First-principles data

| crystal | case | theory | remark | apparent activation energy relative to the separated reactants [eV] | Ea from the adsorbed state [eV] | ΔETS = ETS(with inhibitor) − ETS(without inhibitor), best site on each surface [eV] |
|---|---|---|---|---|---|---|
| a-HfO₂ with a surface OH coverage of 6.7 per nm² | reaction O-H* + Hf(MeCp)2Me2 → O-Hf(MeCp)2Me* + CH4 (Hf(MeCp)2Me2 = dimethylbis(methylcyclopentadienyl)hafnium) at a full inhibitor layer of acetylacetone (enol) (bound by Hacac + OH* → C5H7O2* + H2O; 3.3 per nm²), less one molecule per cell,, 1.19 nm² surface unit cell | r²SCAN+rVV10 | not checked against measurements; a surface atom is drawn up, over an unknown barrier; an unconfirmed saddle; one patch of a glass that a learned potential made | 1.16 | 1.86 | 1.68 |